## five-coordinate site of α-AlF3(01-12), reaction Al(HCOO)* + 2 F* → Al vacancy + AlF2(HCOO)(g) at a top Al atom (originally bonded to 5 F), surface area of 1.92 nm² per cell
RPBE//r²SCAN+rVV10 results
remark: not checked against measurements
desorption energy (E_des) of the etch product: 3.55 eV

## chlorinated monoclinic HfO2(-111), with 9.2 Cl per nm², reaction Hf(tfac)* + 3 Cl* → Hf vacancy + HfCl3(tfac)(g) (tfac = trifluoroacetylacetonate) at a top Hf atom (originally bonded to 4 O and 3 Cl), 1.31 nm² cell
rev-vdW-DF2//r²SCAN+rVV10 results
remark: not checked against measurements; includes the strain of a crowded layer; may include a rearrangement of the surface
desorption energy (E_des) of the etch product: 1.74 eV

## fluorinated α-Al2O3(0001), with 15.3 F per nm², reaction Al(OiPr)* + 2 F* → Al vacancy + AlF2(OiPr)(g) at a top Al atom (originally bonded to 3 O and 3 F), 1.37 nm² cell
ωB97M-V//r²SCAN+rVV10 results
remark: not checked against measurements
desorption energy (E_des) of the etch product: 4.97 eV